Simulation summary

Sc₂S₂Se (Immm, No. 71), P dopant on a Se site (PSe), 1 in 7 by B1WC (remark: doubtful: differences from other cells or methods may come from unequal k-meshes, smearings or other settings) → largest atomic spin magnetic moment 0.324 Bohr magnetons